First-principles data

Calculations on a single Cr adatom on monolayer 1T-PtS2 with PBEsol (remark: the same calculation in r2SCAN+rVV10 missed its lab check on metal adatoms; a closer site of lower spin may have been missed) yield an energy change on adsorbing an isolated atom on the surface (negative if bound) of -2.070 eV.

Calculations on a Ni adatom on Mg(0001) with PBEsol (remark: the same calculation in r2SCAN+rVV10 missed its lab check on metal adatoms; the adatom is metastable, as it's lower once it enters or rearranges the surface) yield an energy change on adsorbing an isolated atom on the surface (negative if bound) of -3.712 eV.

With PBEsol, we obtain for a lone Co adatom on the Mg-alloyed Ru(0001) surface, with Mg in 25% of top-layer sites (remark: the same calculation in r2SCAN+rVV10 missed its lab check on metal adatoms; the added element's arrangement is assumed) an energy change on adsorbing an isolated atom on the surface (negative if bound) of -5.156 eV.

With r2SCAN+rVV10, we obtain for a single Mn adatom on Cu(100) under 1.5% of biaxial compression (remark: this method missed its lab check on metal adatoms) an energy change on adsorbing an isolated atom on the surface (negative if bound) of -2.831 eV.

Calculations on one Co adatom on a θ-TaN(0001) slab whose next N layer is wholly NH with RPBE (remark: the same calculation in r2SCAN+rVV10 missed its lab check on metal adatoms; an idealized termination) yield an energy change on adsorbing an isolated atom on the surface (negative if bound) of -1.998 eV.

With PBEsol, we obtain for a P adatom on Al(111) (remark: not checked against measurements) an energy change on adsorbing an isolated atom on the surface (negative if bound) of -4.735 eV.

Calculations on an isolated Mg adatom on the bare GaAs(110) surface with r2SCAN+rVV10 (remark: this method missed its lab check on metal adatoms) yield an energy change on adsorbing an isolated atom on the surface (negative if bound) of -1.631 eV.

With PBEsol, we obtain for an isolated cobalt adatom on the (111) surface of platinum subjected to 1.5% tensile biaxial strain (remark: the same calculation in r2SCAN+rVV10 missed its lab check on metal adatoms) an energy change on adsorbing an isolated atom on the surface (negative if bound) of -4.631 eV.

Calculations on one Ta adatom on the W(110) surface biaxially compressed by 3% with PBEsol (remark: the same calculation in r2SCAN+rVV10 missed its lab check on metal adatoms) yield an energy change on adsorbing an isolated atom on the surface (negative if bound) of -7.800 eV.

With RPBE, we obtain for a single Ta adatom on Ir(100) (remark: the same calculation in r2SCAN+rVV10 missed its lab check on metal adatoms) an energy change on adsorbing an isolated atom on the surface (negative if bound) of -8.443 eV.

With RPBE, we obtain for an Al adatom on Rh(111) (remark: the same calculation in r2SCAN+rVV10 missed its lab check on metal adatoms) an energy change on adsorbing an isolated atom on the surface (negative if bound) of -3.955 eV.